With PET-OMat-S (machine-learned potential), we obtain for WHfNbO6 [P312] a bulk modulus of 183 GPa.